Calculations on a sheet of Si3C5 with DFT-PBEsol (remark: doubtful) yield an electron affinity of 4.3 eV.
With DFT-PBEsol, we obtain for a sheet of Ge2NBr an electron affinity of 4.3 eV.
Calculations on a sheet of ZrAsBr with DFT (LDA) (remark: doubtful) yield an electron affinity of 3.7 eV.
Calculations on a sheet of SnPtS₃Se (+3% uniaxial strain along a shortest lattice vector) with PBE0@PBE (remark: doubtful) yield an electron affinity of 4.5 eV.
Calculations on a sheet of ordered W₀.₅Mo₀.₅S₂ with DFT-r2SCAN yield an electron affinity of 4.3 eV.
With PBE0@PBE, we obtain for a sheet of molybdenum diselenide (MoSe₂) (on the lattice of MoS2) an electron affinity of 3.2 eV.
Calculations on a sheet of ZrSSe with rSCAN (remark: doubtful) yield an electron affinity of 5.1 eV.
Calculations on a sheet of thallium bromide (TlBr) (+3.2% biaxial strain in its plane) with HSE06@PBE yield an electron affinity of 2.4 eV.
With DFT (LDA), we obtain for a sheet of phosphorus triiodide (PI₃) an electron affinity of 4.0 eV.
Calculations on a sheet of zirconium nitride iodide (ZrNI) with revPBE yield an electron affinity of 4.3 eV.
With DFT-PBEsol, we obtain for a sheet of SnO an electron affinity of 2.5 eV.
Calculations on a sheet of CdTeMoO6 (+0.5% biaxial strain in its plane) with DFT (LDA) yield an electron affinity of 4.9 eV.